Computed values

Within r2SCAN+rVV10, layered hexagonal AlN alloyed with Zn and Ti (8.33% and 8.33% of the cation sublattice, respectively), flat layers imposed (epitaxially strained to the (0001) plane of the wurtzite phase at 0% biaxial strain, single Al40Zn4Ti4N48 SQS) is found to have an effective coordination number of N of 3.5 and a mean bond length of N of 1.840 Å.